Calculated properties

With r2SCAN+rVV10, we obtain for Se₅S (space group No. 15) (temperature: 300) a r2SCAN-BTE phonon thermal conductivity at 300 K, maximised over all directions of 1.64 W/(m·K), a κL (avg., isotopically pure, 300 K, r2SCAN-BTE) of 0.82 W/(m·K), a four-phonon contribution to the total scattering rate of heat-carrying phonons at 300 K (BTE, r2SCAN) of 24.9 %, a MFP below which phonons contribute 50% of κ_lat at 300 K (r²SCAN, BTE) of 4.0 nm, an aa component of the lattice thermal conductivity tensor at 300 K (BTE with r2SCAN force constants) of 1.64 W/(m·K) and a κ_lat,b (300 K, BTE, r2SCAN) of 0.41 W/(m·K). With Boltzmann equation in the hybrid HSE06, we obtain for PbTe₂ (space group No. 205) (temperature: 300) a HSE06-BTE ⟨κl⟩ at 300 K of 0.46 W/(m·K), a LTC in the most thermally resistive direction at 300 K from the phonon Boltzmann equation at the HSE06 level of 0.46 W/(m·K), a HSE06 Boltzmann-transport lattice thermal conductivity anisotropy (highest/lowest direction) at 300 K of 1.00 and an average phonon broadening relative to mode frequency at 300 K from the BTE with the HSE06 hybrid functional of 6.59 %. Calculations on Mg2HgTe3 (space group P31) with r²SCAN yield a magnetic moment per atom of 0.0 μB/atom. Calculations on Nb₂V₃Si (space group No. 194) with r²SCAN yield a resistivity ρ at 300 K of 59 μΩ-cm. Calculations on Bi2Ga2Al2O9 (space group Pbam) with HSEsol yield a magnetic moment per atom of 0.0 μB/atom. With r2SCAN+U, we obtain for the (101) surface plane of Cu₃Ta₇O₁₉ (space group No. 2) a surface energy γ of 1.2 J m-2. With a learned potential, quasi-harmonic to first order, on a structure that the potential relaxed and DFT didn't, we obtain for PmPd₅P (space group No. 123) a coefficient of linear thermal expansion parallel to c at 300 K (machine learning force field) of 10.2 10⁻⁶/K. With r²SCAN, we obtain for Sc₂CuSi₃ (space group No. 187) an E_f of -0.6 eV atom⁻¹. With r2SCAN+U, we obtain for Ni2(AsO4)F (space group Pnnm) a mean atomic volume of 13 Å³ per atom. With r²SCAN, we obtain for Sc3ZnH4 (space group P4/mmm) (spin-orbit: if heavy) a minimum over directions of the phonon-limited resistivity ρ at 300 K (r2SCAN, with SOC correction if any) of 20.20 μΩ-cm, a maximum-to-minimum directional resistivity ratio from r2SCAN with any spin-orbit coupling correction of 1.19, a ρph(77 K) from Ziman's formula (r2SCAN, with any SOC correction) of 2.79 μΩ-cm, a phonon-limited (1/ρ)(dρ/dT) at T = 300 K of 0.395 % per K, an electron transport relaxation time τtr at 300 K (Drude model, r2SCAN, incl. any SOC correction) of 11.9 fs and a r²SCAN intraband plasma frequency with spin-orbit coupling correction, if any of 4.38 eV. With r2SCAN, from the optical spectrum, we obtain for Ti₂Nb₃W₅Si₈N₂₂ (space group No. 187) an ωp,intra of 1.18 eV. With r2SCAN+U, we obtain for Ni5Mn3O12 (space group R-3) a mean atomic volume of 9 Å³ per atom. With r2SCAN, with independent particles, we obtain for Nd₃Dy₃Pb₂C₂ (space group No. 166) a thin-film extinction coefficient (k) at λ = 365 nm of 2.61 and a real part of the film's complex refractive index at 365 nm of 3.03. Calculations on Cu₂GeO₃ (space group No. 36) with r2SCAN+U yield a mean atomic volume of 14 Å³ per atom. With r²SCAN, we obtain for Lu₃ZrN₄ (space group No. 65) a G of 165 GPa and an E of 391 GPa. With r2SCAN+rVV10, we obtain for Al₅Nb₃O₁₂ (space group No. 63) a mean atomic volume of 10 Å³ per atom.